First-principles data

[PBEsol] Nb2 O8 Ti1 V1 (space group No. 8), -0.75% [010] uniaxial strain: lattice parameter a = 12.29 Å, b = 3.870 Å, lattice constant c = 6.591 Å, theoretical density = 4.566 g/cm³, average nearest-neighbor distance ⟨d_NN⟩ = 1.890 Å, shortest V–neighbor distance in the first coordination shell = 1.853 Å
[PBEsol] Nb1 Te4 W1, 2D form, uniaxially strained in-plane by +3%, normal to a shortest lattice vector: lattice parameter a = 3.489 Å, b = 6.295 Å, average nearest-neighbor distance ⟨d_NN⟩ = 2.734 Å, vertical distance between the top and bottom atoms = 3.809 Å, shortest W–neighbor distance in the first coordination shell = 2.725 Å, longest W–neighbour distance in the first coordination sphere = 2.732 Å
[LDA] HfZrSi2O8 (space group I-4m2), +3% biaxial strain in the (001) plane: lattice parameter a = 6.738 Å, lattice constant c = 5.830 Å, theoretical density = 5.695 g/cm³, average nearest-neighbor distance ⟨d_NN⟩ = 1.719 Å, shortest Zr–neighbor distance in the first coordination shell = 2.180 Å, longest Zr–neighbour distance in the first coordination sphere = 2.224 Å
[PBEsol] Hf4Sn2SiGeO16 (space group P-4m2): lattice parameter a = 6.713 Å, lattice constant c = 6.445 Å, theoretical density = 7.478 g/cm³, average nearest-neighbor distance ⟨d_NN⟩ = 1.863 Å